Simulation summary

Crystal	Space group	Case	measured	Method	Result
CeSbSe	P4/nmm	-	-	r2SCAN	ρ 6.87 g/cm³
Zr3Te3SeS	R-3m	-	-	r2SCAN	ρ 5.86 g/cm³; energy above the convex hull of competing phases 34 meV per atom; atomization energy per atom 5.00 eV atom⁻¹; density of states at the Fermi energy 0.25 per eV per atom
Al3Pd2RhSc3	P-62m	-	-	r2SCAN	ρ 5.64 g/cm³; atomization energy per atom 4.95 eV atom⁻¹; density of states at the Fermi energy 0.89 per eV per atom
Eu2IF3	P4/nmm	-	-	r²SCAN+rVV10	ρ 6.45 g/cm³; energy above the convex hull of competing phases 7 meV per atom; atomization energy per atom 5.08 eV atom⁻¹
MgThSnBr8	I-4	-	-	optB86b-vdW	ρ 4.88 g/cm³; energy above the convex hull of competing phases 68 meV per atom
Cr2LiO4	Pmc21	-	-	r2SCAN	ρ 4.39 g/cm³; energy above the convex hull of competing phases 3 meV per atom; atomization energy per atom 5.18 eV atom⁻¹; density of states at the Fermi energy 0.16 per eV per atom
Pb2SiS4	P21	-	Pb2SiS4 (monoclinic, P21/c): density 5.44 g/cm³ (directly measured density)	PBE	ρ 4.96 g/cm³; energy above the convex hull of competing phases 20 meV per atom; atomization energy per atom 3.85 eV atom⁻¹
CrMnNaO4	Imma	-	-	r²SCAN+U	ρ 4.28 g/cm³
BiInAu2Y2	I-42d	-	-	PBE	ρ 9.35 g/cm³; energy above the convex hull of competing phases 4 meV per atom; atomization energy per atom 4.00 eV atom⁻¹; density of states at the Fermi energy 0.054 per eV per atom
Al4PtNi5	R-3m	without spin polarization	-	r2SCAN	ρ 8.25 g/cm³; atomization energy per atom 4.94 eV atom⁻¹; density of states at the Fermi energy 0.53 per eV per atom
RuCoMnSc	F-43m	-	-	r2SCAN	ρ 7.44 g/cm³; atomization energy per atom 4.80 eV atom⁻¹; density of states at the Fermi energy 0.537 per eV per atom
NaRbSe	P4/nmm	-	-	r²SCAN+rVV10	ρ 3.42 g/cm³; energy above the convex hull of competing phases -47 meV per atom; atomization energy per atom 2.86 eV atom⁻¹
Pb3NiSc5	P63/mcm	-	-	r2SCAN	ρ 7.47 g/cm³; energy above the convex hull of competing phases 8 meV per atom; atomization energy per atom 4.26 eV atom⁻¹; density of states at the Fermi energy 0.70 per eV per atom
Ir3RhCo2Fe2	P4mm	-	-	r2SCAN	ρ 14.75 g/cm³; energy above the convex hull of competing phases 53 meV per atom; atomization energy per atom 5.77 eV atom⁻¹; density of states at the Fermi energy 0.71 per eV per atom
Bi(N3)3	P-1	-	-	r²SCAN+rVV10	ρ 4.14 g/cm³; energy above the convex hull of competing phases 567 meV per atom; atomization energy per atom 4.05 eV atom⁻¹
ordered W0.75Mo0.25O2	P1	without spin polarization	-	r2SCAN	ρ 9.78 g/cm³; atomization energy per atom 6.43 eV atom⁻¹; density of states at the Fermi energy 0.169 per eV per atom